crystal & space group & case & method & result \\
\hline
Ni3Ge & I4/mmm & (100) surface, 5.4 Å film & LDA & WF 4.89 eV \\
Nb8Pt & I4/mmm, no. 139 & (1 0 0) facet, 9.7 Å slab & PBEsol & E_surf 3.10 J/m2 \\